Simulation summary

Task: estimate the PW6B95-D3(BJ)//ωB97X-D3(BJ) result for the gas-phase reaction HfCp2Cl2 + Si(OH)(CH3)(OSiH3)2 → Hf(OSi(CH3)(OSiH3)2)CpCl2 + CpH (second reactant: a molecular model of a silanol beside a methyl; surface modeled: a low-k organosilicate) (remark: not checked against measurements).
Answer: reaction enthalpy at 298 K -19.2 kJ/mol

Task: estimate the LAK ΔSCF on r2SCAN geometries result for an Al atom (bonded to 3 O at 1.87 to 1.97 Å and 3 W at 2.62 to 3.05 Å; 2.2 Å into the amorphous Al2O3 from the electrode's outer plane) in a stack of amorphous Al2O3 MIM capacitor with W(110) electrodes (remark: atoms' shifts narrowly missed their lab check; one small model of the interface; the stack has a lower, rebuilt form; the oxide's binding energies are probably too high).
Answer: core-level Al 2p binding energy (from the Fermi level, calibrated to one measured line) 74.13 eV

Q: What does transition-state theory on rev-vdW-DF2//r2SCAN+rVV10 (no better than guessing on published processes) give for the initial uptake of (2,4-dimethylpentadienyl)(ethylcyclopentadienyl)ruthenium after the inhibitor butylphosphonic acid (100 Pa; a layer with a one-molecule gap in each cell wherever it stays, which leaves SiOCH with none) on clean Ru(0001) vs. SiOCH modelled as methylated a-SiO2 with 2.8 Si-CH3/nm² and 1.4 OH/nm² (precursor partial pressure 10 Pa) (remark: this method missed its lab check on sticking probabilities; first steps on ideal surfaces, not a film's selectivity; one patch of a glass that a learned potential made; the limits are for a further step that takes 1 s or no time; the slab may have a lower form; this approach missed its lab check on selectivity; uptake on Ru(0001) is rough; uptake on SiOCH may be too low)?
A: The lower limit of log10 of the uptake rate on Ru(0001) over that on SiOCH (150 °C) is -25.5 and the upper limit of log10 of the uptake rate on Ru(0001) over that on SiOCH (150 °C) is -24.1.

Q: What does r2SCAN ΔSCF on r2SCAN+rVV10 geometries give for a C atom (bonded to H, 2 C and La; one of 12 alike) of intact adsorbed La(iPrCp)3 on α-cristobalite SiO2(101) with 4.9 Q³ silanols/nm² (θ = 0.61 nm⁻²) (remark: its lab check passed, but had no case like this; less sure, as electrons probably drifted into a level that the hole pulls down)?
A: The core-level C 1s binding energy (from the vacuum level of the adsorbate-free surface, calibrated to one measured line) is 288.77 eV.

Q: What does HSE06 give for a N interstitial defect paired with a C interstitial defect (N_i–C_i) in Si (global-minimum configuration found for each charge state)?
A: The change in formation energy at a hydrostatic volume change of -1.5% (charge 0) is 157 meV, the change in formation energy at a hydrostatic volume change of +1.5% (charge 0) is -151 meV, the change in formation energy at -2% biaxial strain in the (001) plane in the most favourable orientation (charge 0) is -106 meV, the change in formation energy at +2% biaxial strain in the (001) plane in the most favourable orientation (charge 0) is -436 meV, the change in formation energy at -1% strain under uniaxial stress along [110] in the most favourable orientation (charge 0) is -40 meV and the change in formation energy at +1% strain under uniaxial stress along [110] in the most favourable orientation (charge 0) is -172 meV.

Q: What does ωB97M-V//ωB97X-D3(BJ) give for the gas-phase dissociation Mo(CO)5(PF3)⁻ → Mo(CO)4(PF3)⁻ + CO (remark: not checked against measurements)?
A: The dissociation energy at 0 K is 0.09 eV.

Q: What does transition-state theory on r2SCAN+rVV10 give for tetrakis(dimethylamido)hafnium adsorbed on a full inhibitor layer of butylamine (bound by BuNH2 → C4H10N* + ½ H2; 2.5 per nm²), less one molecule per cell, on bare Ru(0001) (1.57 nm² cell) (remark: not checked against measurements; with estimated vibrations)?
A: The Arrhenius activation energy of molecular desorption (250 °C) is 1.98 eV, the log10 of the prefactor of molecular desorption in s⁻¹ (250 °C) is 23.6, the log10 of the rate constant of molecular desorption in s⁻¹ (150 °C) is -0.1, the log10 of the rate constant of molecular desorption in s⁻¹ (250 °C) is 4.5 and the log10 of the rate constant of molecular desorption in s⁻¹ (350 °C) is 7.5.

Task: estimate the ωB97M-V/SMD//B3LYP-D4 with 12 explicit outer waters and a learned potential's vibrations result for the aqueous conversion of [YF3(OH)(H2O)4]⁻ (dodecahedral, singlet) to [YF3(OH)(H2O)2]⁻ (octahedral, singlet) (balanced by liquid water) (remark: not checked against measurements; unsure by about 10 kJ/mol).
Answer: standard Gibbs energy change at 25 °C 10.0 kJ/mol

Q: What does r2SCAN-D4//ωB97X-D3(BJ) give for the gas-phase dissociative electron attachment e⁻ + CoMe(CO) → Co(CO) + CH3⁻ (remark: not checked against measurements)?
A: The thermochemical threshold energy at 0 K is 2.75 eV.

Task: estimate the r²SCAN result for a Ga atom (neighbours O at 1.83, 1.84 and 1.86 Å; H at 1.59 Å; nearest metal Zn at 2.91 Å; 1.59 Å from the defect) at an O vacancy holding one H (charge -1; as H on metal; the missing O was bonded to 1 In, 1 Ga and 1 Zn; nearest metals Ga at 1.8 Å, Zn at 2.1 Å, In at 2.6 Å, Zn at 2.7 Å and Zn at 3.3 Å) in amorphous InGaZnO4 (remark: not checked against measurements; a learned potential made the glass; it may ionize in a larger cell; metals trap two of the electrons, and in HSE06 such forms are almost never as stable as charge +1; includes a lasting rearrangement of the glass; without the cell's charged background, about 0.2 eV higher per unit of positive charge; with the core hole its sign may differ).
Answer: initial-state Ga 1s binding-energy shift (relative to its element's mean in the defect-free film) 0.18 eV and initial-state Ga 1s binding-energy shift (relative to the same atom without the defect) 0.39 eV

Q: What does r2SCAN+rVV10 give for Mg-substituted polar orthorhombic Hf0.5Zr0.5O2 with Mg on 9.38% of cation sites and 4.69% of the O sites vacant to compensate it (cell and ions relaxed to zero stress, single Zr15Hf14Mg3O61 SQS cell, single-domain state, 1 along the long axis, 3 along P measured from the fluorite phase) (remark: not checked against measurements)?
A: The elastic constant C11 is 324 GPa, the elastic constant C22 is 374 GPa, the elastic constant C33 is 370 GPa, the elastic constant C23 is 123 GPa, the elastic constant C13 is 102 GPa and the elastic constant C12 is 132 GPa.

Q: What does ωB97M-V/SMD//B3LYP-D4 give for Si cluster model SiH2(OH)-SiH3 undergoing Si-Si oxidation by aqueous peroxyacetic acid (extra explicit H2O: 3, etchant: 1 mol/L, reaction type: multistep oxidation) (remark: this method missed its lab check)?
A: The Gibbs energy barrier at 25 °C (largest rise from the reactants or any minimum reached first) is 84.6 kJ/mol, the log10 of the Eyring rate per bond in s⁻¹ (25 °C, 1 mol/L of etchant) is -2.0 and the log10 of the second-order Eyring rate constant per bond in L mol⁻¹ s⁻¹ (25 °C, dilute limit) is -2.0.

Q: What does CCSD(T)//PBE0-D3(BJ) give for the gas-phase reaction AsFCl2 → AsCl2 + F?
A: The bond dissociation enthalpy at 298 K is 431.9 kJ/mol.

Q: What does HSE06 (partly with r2SCAN force constants) + T-matrix and Boltzmann transport give for Sn on Si's site in beta-Si3N4 (P63/m) (neutral, 1e20 defects/cm³, averaged over directions) (remark: the same calculation in r2SCAN missed its lab check; may not be converged in the phonon mesh; this method makes the pure crystal's conductivity far too high)?
A: The lattice thermal conductivity at 200 K is 92.1 W/(m K), the lattice thermal conductivity at 400 K is 56.6 W/(m K) and the lattice thermal conductivity at 600 K is 42.1 W/(m K).

Task: estimate the HSE06 on r2SCAN geometries result for P_Si at a 30° Si-core Shockley partial on the (0001) basal plane of hexagonal SiC (P63mc) (4H polytype, Burgers vector 1/3⟨1-100⟩, line along ⟨11-20⟩, glide plane (0001), core structure: glide set, with its core atoms paired along the line, one defect per 12.3 Å of line) (remark: the same calculation in r2SCAN missed its lab check in Si).
Answer: binding energy to the dislocation (positive if they attract, charge +1) 0.73 eV

Q: What does HSE06 on r2SCAN+rVV10 geometries give for Ca-V codoped zincblende AlN with 33.3% and 16.7% of the cations replaced, respectively (zero pressure, one Al24Ca16V8N48 SQS) (remark: this method missed its lab check)?
A: The theoretical band gap (counting any defect levels) is 1.2 eV.

Q: What does r2SCAN+rVV10 with HSE06 band edges give for N on P's site in In4AsP3 (P-43m) (an ordered alloy, in the growth that favours it most, with chemical potentials relative to the elements of -1.03 eV for N and -0.7 eV for P) (remark: the defect may not keep this charge in a larger cell; not checked against measurements)?
A: The formation energy with Fermi level at valence band top (charge -1) is 3.64 eV.

Task: estimate the r²SCAN result for P_Cu at the (111) CTB in cubic Cu (Fm-3m).
Answer: Bader charge of P (on the site nearest the fault plane) -0.58 e, distance from P to its nearest atom (on the site nearest the fault plane) 2.527 Å, Bader charge of P (far from the fault) -0.57 e, distance from P to its nearest atom (far from the fault) 2.529 Å and relaxation volume (far from the fault) 1.3 Å³

Q: What does r²SCAN give for a Ga atom (neighbours O at 1.80, 1.83, 1.84 and 1.89 Å; nearest metal Zn at 2.69 Å; 7.51 Å from the defect) at an O vacancy holding one H (charge 0; as H on metal; the missing O was bonded to 1 Ga and 3 Zn; nearest metals Ga at 1.7 Å, Zn at 2.2 Å, Zn at 2.3 Å, Zn at 2.7 Å and Zn at 3.3 Å) in a-GaZnO (Ga:Zn = 1:5) (remark: not checked against measurements; a learned potential made the glass; it may ionize in a larger cell; this method's Ga and In couplings were 30 to 70% too small in two measured radicals; the isotropic part lacks core polarization; this form is never the stable one in HSE06)?
A: The isotropic ⁶⁹Ga hyperfine coupling is 53.5 MHz, the principal ⁶⁹Ga hyperfine value (smallest in size) is 51.5 MHz, the principal ⁶⁹Ga hyperfine value (middle in size) is 51.7 MHz and the principal ⁶⁹Ga hyperfine value (largest in size) is 57.4 MHz.

Q: What does PBEsol give for vacancy-mediated S diffusion on the O sublattice in alpha-Al2O3 (R-3c) (path: the lowest for long-range travel, charge +2) (remark: a rival form or path lies close; not checked against measurements)?
A: The lowest principal value of the saddle's elastic dipole less the ground state's orientation average (positive if it expands the crystal) is -4.5 eV, the middle principal value of the saddle's elastic dipole less the ground state's orientation average (positive if it expands the crystal) is 10.6 eV and the highest principal value of the saddle's elastic dipole less the ground state's orientation average (positive if it expands the crystal) is 13.6 eV.

Q: What does optB88-vdW//rev-vdW-DF2 give for the reaction SiI2N(C(CH3)(NCH3))(CH3)* → SiIN(C(CH3)(NCH3))(CH3)* + I* on Co/Si-terminated CoSi(100) (remark: not checked against measurements; an adsorbate has partly split; close to its periodic image, so may depend on the cell's size)?
A: The reaction energy (each species adsorbed separately) is -0.34 eV.

Q: What does r2SCAN+rVV10 give for CH2/TiN(100), clean surface (non-dissociative adsorption, θ = 0.86 nm⁻²) (remark: this method missed its lab check)?
A: The adsorption energy (negative if bound) is -2.99 eV.

Q: What does optB88-vdW//rev-vdW-DF2 give for SiIN(CH3)2(a) → N(CH3)2(a) + SiI(a) at the Si-terminated Mo3Si(110) surface (remark: not checked against measurements)?
A: The reaction energy (each species adsorbed separately) is 0.33 eV.

Q: What does a collision-limit estimate on CCSD(T)//PBE0-D3(BJ) give for the gas-phase reaction Mo(C2H4)(CO)5 → Mo(C2H4)(CO)4 + CO (remark: not checked against measurements)?
A: The log10 of an upper bound on the high-pressure rate constant in s⁻¹ (200 °C) is 2.7, the log10 of an upper bound on the high-pressure rate constant in s⁻¹ (300 °C) is 5.4 and the log10 of an upper bound on the high-pressure rate constant in s⁻¹ (400 °C) is 7.3.

Task: estimate the HSE06 + one-dimensional multiphonon theory result for N incorporated on the O sublattice (NO) in beta-Ga2O3 (O sublattice position coordinated by 3 Ga atoms, mean separation 1.91 Å, total spin magnetization 1 μB (charge state +4), 0 μB (charge state +3)) (remark: it has rearranged away from the named sites; the same atoms are lower as another defect; one charge is never the lowest (negative U); the spin is unsure; other routes probably dominate; depends on where the coupling is taken; such values missed their lab check badly, and real capture can be far faster).
Answer: direct multiphonon capture cross-section at 300 K (electron capture at charge +4) 2.1e-20 cm², direct multiphonon capture cross-section at 150 K (electron capture at charge +4) 4.7e-21 cm², direct multiphonon capture cross-section at 450 K (electron capture at charge +4) 9.9e-20 cm², direct multiphonon capture coefficient at 300 K (electron capture at charge +4) 4.6e-13 cm³/s and activation energy of the capture cross-section near 300 K (electron capture at charge +4) 0.09 eV

Q: What does r2SCAN + Boltzmann transport with a constant relaxation time give for tetragonal LuNi4As2 (P42/mnm) (DFT-r2SCAN optimised crystal structure) (remark: this method missed its lab check on Hall coefficients for a constant mean free path; the mean Hall coefficient's sign depends on the scattering that is assumed; so anisotropic that a polycrystal's value can lie far from the mean)?
A: The ordinary weak-field Hall coefficient at 295 K (negative if electron-like) (field along a) is 0.939 ×10⁻¹⁰ m³/C, the ordinary weak-field Hall coefficient at 295 K (negative if electron-like) (field along c) is 6.18 ×10⁻¹⁰ m³/C and the ordinary weak-field Hall coefficient at 295 K (negative if electron-like) (averaged over directions) is 2.69 ×10⁻¹⁰ m³/C.

Q: What does ωB97M-V//ωB97X-D3(BJ) give for ion-pair production in the gas phase (e + SiF2(OH) → SiF2⁺ + OH⁻ + e) (remark: not checked against measurements)?
A: The thermochemical threshold energy at 0 K is 12.28 eV.

Q: What does r2SCAN + T-matrix and Boltzmann transport give for Pt incorporated on the Si sublattice (PtSi) in zinc-blende Ge0.5Si0.5 (F-43m) (ordered approximant, 1×10²⁶ neutral defects/m³) (remark: this method missed its lab check; may not be converged in the phonon mesh; rough, as its electronic state depends on the k-points; the real, disordered material conducts heat much less well; rough, as an atom is too loosely held to be harmonic)?
A: The reduction of the lattice thermal conductivity at 300 K is 87 % and the added thermal resistivity at 300 K is 51 m K/kW.

Q: What does PBEsol on rescaled r2SCAN geometries give for an extra F atom in amorphous TiSi (in one cell, at the most stable site, with nearby atoms Ti 2.05, Ti 2.15, Ti 2.16, Ti 2.24 Å away, without zero-point energy) (remark: not checked against measurements; a learned potential made the glass)?
A: The solution energy at the most stable site (per atom, from F2 gas) is -3.00 eV.

Task: estimate the a mean-field microkinetic model on RPBE//rev-vdW-DF2 (worse than guessing on published processes) result for thermal ALD of Mo on Mo(110) from MoH2Cp2, then O3, then H2 (doses: 10 Pa for 2 s then 100 Pa for 10 s then 100 Pa for 10 s, with 5 s purges) (remark: this model missed its lab check; the model has no sink for the precursor's carbon, so any that stays limits growth; saturation is unsure, as dense layers rebuild the surface; self-limited growth, with solid Mo4O11 favoured; not yet steady).
Answer: net Mo growth per cycle (100 °C) 0.59 atoms/nm²

Task: estimate the LDA result for tetragonal (P42/nmc) ZrO2 with Pb on 6.25% of the cation sites and compensating vacancies on 3.12% of the O sites (stress-free, one quasi-random Zr30Pb2O62 cell) (remark: the same calculation in r2SCAN+rVV10 missed its lab check).
Answer: mean static permittivity (at fixed strain) 40.5, lowest principal static permittivity (at fixed strain) 32.4, middle principal static permittivity (at fixed strain) 36.6 and highest principal static permittivity (at fixed strain) 52.6

Q: What does PBE0-D3(BJ)/SMD//B3LYP-D4 give for the aqueous cleavage of the Si-O bond of Si(OH)3-OSi(OH)3 (a cluster model of SiO2) by HF2⁻ (no further explicit waters, etchant at 1 mol/L, associative path) (remark: this method missed its lab check; with so few waters the separated reactants lie too high, so the etchant seems too reactive)?
A: The Gibbs energy of the reactant complex relative to the separated reactants (25 °C) is -19.8 kJ/mol, the Gibbs energy of the first transition state relative to the separated reactants (Si-F forms, 25 °C) is 21.0 kJ/mol, the Gibbs energy of the intermediate relative to the separated reactants (adduct, 25 °C) is 4.5 kJ/mol, the Gibbs energy of the second transition state relative to the separated reactants (Si-O breaks and H transfer, 25 °C) is 27.9 kJ/mol and the Gibbs energy of the product complex relative to the separated reactants (25 °C) is -7.4 kJ/mol.